We ran r2SCAN+rVV10 on IrPd₂PtCu₄As in Amm2 and found that its modulus of rigidity is 59 GPa and its modulus of elasticity in tension is 160 GPa.

When Hf₂Zr₂CuAu in Cmmm is calculated with DFT-r2SCAN, the modulus of rigidity is 52 GPa and the modulus of elasticity in tension is 137 GPa.

When KSrCu₂Sb₂ in P3̄m1 is calculated with r2SCAN+rVV10, the modulus of rigidity is 25 GPa and the modulus of elasticity in tension is 62 GPa.

When Si₃P₃H in Pnma is calculated with DFT-r2SCAN, the modulus of rigidity is 22 GPa and the modulus of elasticity in tension is 42 GPa.